Simulation summary

## LuCuO2 in P6_3/mmc, Sr replacing Lu (Sr_Lu), 1/8 substitution
MS-PBEl results
net spin magnetic moment per cell: 1.001 μB
highest spin magnetic moment among all atomic sites: 0.136 μB

## KNa2AsI6 in R3, neutral K vacancy, 40-atom cell
LDA results
remark: doubtful
net spin magnetic moment per cell: 0.002 μB
highest spin magnetic moment among all atomic sites: 0.000 μB

## Cs2ZnP2Se6 in P-1, Al replacing Zn (Al_Zn), 1/4 substitution
BLYP results
net spin magnetic moment per cell: 1 μB
highest spin magnetic moment among all atomic sites: 0.311 μB

## PuTe2 in P4/nmm, neutral Te vacancy (V_Te) (8-fold site), 24 atoms/cell
HSE06 results
remark: doubtful
net spin magnetic moment per cell: 39.74 μB

## M-type GdTaO4 in C2/c, N replacing O (N_O) (3-fold site), 1/16 substitution
r2SCAN results
net spin magnetic moment per cell: 29 μB
highest spin magnetic moment among all atomic sites: 6.753 μB

## 24R-SiC, Li replacing Si (Li_Si) (site 4 of 8), 12.5% Li substitution
SCAN results
net spin magnetic moment per cell: 0.993 μB
highest spin magnetic moment among all atomic sites: 0.292 μB

## AgIn2PSe2 in I-4m2, Bi replacing Se (Bi_Se), 1/10 substitution
LDA results
net spin magnetic moment per cell: 0.925 μB
highest spin magnetic moment among all atomic sites: 0.439 μB

## Sr2Zn2P3 in P-1, Pb replacing P (Pb_P) (4-fold site), 1/12 substitution
r2SCAN results
remark: doubtful
net spin magnetic moment per cell: 0.222 μB
highest spin magnetic moment among all atomic sites: 0.036 μB

## stannite-type Cu2CdSnSe4, Cr replacing Cu (Cr_Cu), 1/10 substitution
r²SCAN+rVV10 results
remark: doubtful: the moment doesn't fit the electron count, so bands are partly filled on this k-mesh
net spin magnetic moment per cell: 4.75 μB
highest spin magnetic moment among all atomic sites: 3.882 μB

## ordered W0.25Mo0.75S1.5Te0.5 in P-6m2, Fe replacing Mo (Fe_Mo) (next to 6 S), 1/9 substitution
LDA results
remark: doubtful: the moment doesn't fit the electron count, so bands are partly filled on this k-mesh
net spin magnetic moment per cell: 2.204 μB
highest spin magnetic moment among all atomic sites: 1.984 μB

## Tl2PtCl5Br in I4mm, neutral Br vacancy, 36-atom cell
r2SCAN results
net spin magnetic moment per cell: 1 μB
highest spin magnetic moment among all atomic sites: 0.476 μB

## ZrNiCuAl in F-43m, Fe substituting for Cu, 1 in 8
r2SCAN results
remark: doubtful
net spin magnetic moment per cell: 2.465 μB
highest spin magnetic moment among all atomic sites: 2.047 μB

## BeCu2SiS4 in I-42m, Pb replacing Cu (Pb_Cu), 1/10 substitution
HSE06 results
remark: doubtful
net spin magnetic moment per cell: 0.000 μB
highest spin magnetic moment among all atomic sites: 0.000 μB

## MgCdZn4S6 in R3m, In replacing Cd (In_Cd), 1/4 substitution
WC results
remark: doubtful: the moment doesn't fit the electron count, so bands are partly filled on this k-mesh
net spin magnetic moment per cell: 0.770 μB
highest spin magnetic moment among all atomic sites: 0.243 μB

## Li2PbF6 in R3, neutral F vacancy (V_F) (site 2 of 2), 36 atoms/cell
r²SCAN+rVV10 results
net spin magnetic moment per cell: 1 μB
highest spin magnetic moment among all atomic sites: 0.181 μB

## Ga6AlCN6 in C222_1, distant pair
r²SCAN+D3(BJ)-ATM results
remark: doubtful: the moment doesn't fit the electron count, so bands are partly filled on this k-mesh
net spin magnetic moment per cell: 1.4 μB
highest spin magnetic moment among all atomic sites: 0.264 μB